Calculations on C1 Fe2 La1 Si1 (Cmcm, No. 63) with r2SCAN yield a field gradient Vzz (Si) of 2.17 ×10²¹ V/m², a field gradient's asymmetry (Si) of 0.09, a field gradient Vzz (C) of -2.05 ×10²¹ V/m² and a field gradient's asymmetry (C) of 0.49.

With r2SCAN, we obtain for Fe1 Si2 V1 (Immm, No. 71) an electrons per atom (filled shells, V 3d) of 4.1, a band centre from the Fermi level (filled shells, V 3d) of -2.15 eV, an electrons per atom (filled shells, Fe 3d) of 7.1, a band centre from the Fermi level (filled shells, Fe 3d) of -2.62 eV, an electrons per atom (filled shells, Si 3p) of 2.9 and a band centre from the Fermi level (filled shells, Si 3p) of -4.72 eV.

With r2SCAN+U, we obtain for Cl1 F2 Pu1 (Cmcm, No. 63) a volume of 18 Å³ per atom.

Calculations on Au2 Ba4 Pt1 (C2/m, No. 12) with r2SCAN (remark: metallic, and in good metals electrons carry most of the heat) yield a bulk over shear modulus of 2.68, a longitudinal sound speed of 2.31 km/s, a transverse sound speed of 1.15 km/s, a mean sound speed of 1.29 km/s, a Debye temperature of 112 K and a minimum lattice thermal conductivity of 0.22 W/(m K).